DFT results

| Compound | System | Theory | Remark | log10 kb (s⁻¹ per site, unit coverages) at 300 °C |
|---|---|---|---|---|
| loss of one F atom from adsorbed RuOF to the Ru(0001) surface, leaving RuO* and F*, at a boron precoverage of 23.6 atoms per nm² | in-plane cell area 1.02 nm² | harmonic transition-state theory on rev-vdW-DF2 | this method missed its lab check on clean surfaces' barriers; the surface itself rearranges; the layer rearranges into a lower form than its reference; the layer has a lower arrangement that the search missed; the search may have missed a lower arrangement of the layer; only an estimate, as no saddle converged | 5.4 |